Calculated properties

At the r2SCAN+U level, tetragonal Ce1 Mn2 O8 U1 (I-4, no. 82) shows a ΔH_f of -2.69 eV/atom.
At the r2SCAN+rVV10 level, K3TlBi2S6 (C2/m) shows a m_e* (DOS) of 1.6 m_e, a N_c at 300 K of 4.9e+19 cm^-3, an energy separation to the next conduction band of 1.53 eV, a hole eff. mass of 2.0 m_e, a DOS effective mass m*_DOS (holes) of 10 m_e and an effective density of states in the valence band at 300 K of 8.1e+20 cm^-3.
At the DFT-r2SCAN level, tetragonal Hf2 Mo1 Sb1 (P4/mmm, no. 123) shows a calculated energy gap of 0.00 eV.
According to DFT-r2SCAN, tetragonal Ga1 Ni12 Sn3 (P4/mmm, no. 123) has a density of states at the Fermi level of 0.51 per eV per atom.
At the DFT-r2SCAN level, Hf2Co2Pd (P4/mbm) shows an unsigned on-site spin magnetic moment (Co, w/ SOC) of 1.09 μ_B.
According to DFT-HSE06, tetragonal Cs1 O4 Os1 Rb2 (I-4m2, no. 119) has a calculated energy gap of 1.76 eV.
At the DFT-r2SCAN level, monoclinic S1 Te2 Zr8 (C2/m, no. 12) shows a density of states at the Fermi level of 0.62 per eV per atom.
According to DFT-r2SCAN, orthorhombic O4 Rb2 Ru1 (Pnma, no. 62) has a m_e* (DOS) of 18 m_e, a N_c at 300 K of 1.9e+21 cm^-3, an energy of the next same-spin conduction band above the lowest conduction band of 0.00 eV, a DOS effective mass m*_DOS (holes) of 20 m_e, an effective density of states in the valence band at 300 K of 2.3e+21 cm^-3 and an E(VB) − E(VB−1) in the spin channel of the valence-band maximum of 0.00 eV.
According to r2SCAN+U, trigonal Ca1 Mn1 O6 Ru1 (P312, no. 149) has a first-neighbor distance r(Mn–O) of 1.88 angstrom, a first-neighbor distance r(Ru–O) of 1.91 angstrom and a first-neighbor distance r(Ca–O) of 2.37 angstrom.
At the DFT-r2SCAN level, rhombohedral Co2 Ga1 Ni2 (R-3m, no. 166) shows an unscreened plasma energy of the conduction electrons of 3.51 eV, an unscreened plasma energy (minimum over polarisation directions) of 3.45 eV, an energy of the lowest plasmon mode of 15.53 eV, a LSPR quality factor −ε′/ε″ (λ = 633 nm) of 0.39, a solar energy absorption of an opaque layer of 37 % and a luminous transmittance T_lum for a 10 nm thin film of 24 %.
According to DFT-r2SCAN, VCrMnRu (F-43m) has a V 3d PDOS at E_F (states/eV/V atom) of 0.24, a Cr 3d PDOS at E_F (states/eV/Cr atom) of 0.18, a Mn 3d PDOS at E_F (states/eV/Mn atom) of 0.088 and a Ru 4d PDOS at E_F (states/eV/Ru atom) of 0.12.
At the DFT-r2SCAN level, MoAl5 (P321) shows a worst-axis ρ_0λ of 54.8 ×10⁻¹⁶ Ω m².
According to r2SCAN+U, orthorhombic Ca2 Mn1 O4 (Pbam, no. 55) has a m_e* (DOS) of 3.6 m_e, a N_c at 300 K of 1.7e+20 cm^-3, an energy of the next same-spin conduction band above the lowest conduction band of 1.28 eV, a hole eff. mass of 2.8 m_e, a DOS effective mass m*_DOS (holes) of 3.6 m_e and an effective density of states in the valence band at 300 K of 1.7e+20 cm^-3.
At the r2SCAN shifted to the HSE06 gap level, hexagonal Br2 H12 Sr7 (P-6, no. 174) shows a direct absorption edge (α = 1 μm⁻¹) of 4.94 eV, a calculated excess of the optical onset over the energy gap of 0.15 eV, a direct absorption edge (α = 10 μm⁻¹) of 5.19 eV, an optical absorption coefficient for vertical transitions at a wavelength of 589 nm of 0.00 per μm and a η_max of an ideal 0.5 μm thick solar cell (direct transitions only) of 0.0 %.
At the DFT-r2SCAN level, tetragonal Al5 Co1 Rh4 (P4/mmm, no. 123) shows a ΔH_f of -1.04 eV/atom.
According to DFT-r2SCAN, rhombohedral Ga1 Ru4 Ti3 (R-3m, no. 166) has an electron occupation of the 4p subshell per gallium atom of 2.3 and a gallium 4p band centre (filled states only, Fermi level at zero) of -3.41 eV.